First-principles data

We ran PET-MAD on LiRhZr2S6 (R-3) (temperature: 800) and found that its average coefficient of linear thermal expansion between 300 K and 800 K from MD simulations using a universal machine-learning potential is 24.7 ppm/°C.